DFT results

Q: What does HSE06 (our DFT code) give for oxygen on Pt(111) (remark: may be unconverged)?
A: The change in work function at 1/4 ML is 0.15 eV.

Q: What does r2SCAN (our DFT code) give for O on Fe(110) under -4.9% strain (remark: may be unconverged)?
A: The change in work function at 1/4 ML is 0.11 eV.

Task: estimate the r2SCAN (our DFT code) result for an O adlayer on a monolayer Re film atop Ir on Pd(111) under an imposed strain of -2% (remark: may be unconverged).
Answer: change in work function at 1/4 ML 0.00 eV

Task: estimate the the mean of r2SCAN and BEEF-vdW result for an O adlayer on a monolayer Ni film atop Cu on Ru(0001) under an imposed strain of -4.9% (remark: may be unconverged).
Answer: change in work function at 1/4 ML 0.64 eV

Q: What does r2SCAN (VASP, four layers) give for O/Ni(1 ML)/Os(0001) (ε = -3%) (remark: may be unconverged)?
A: The change in work function at 1/4 ML is 0.79 eV.

Task: estimate the the mean of r2SCAN and BEEF-vdW result for O on Hf(0001) under +1.5% strain (remark: may be unconverged).
Answer: change in work function at 1/4 ML -0.30 eV